rhombohedral Bi2GeS4 (No. 166), S vacancy | a hydrogen-like model (on r2SCAN+rVV10's band mass) (remark: a hydrogen-like estimate) | HSE06 energy separation between the deepest anion vacancy level and the nearer band edge 0.00 eV | depth of the defect donor level from the conduction band edge (HSE06 hybrid functional) 0.00 eV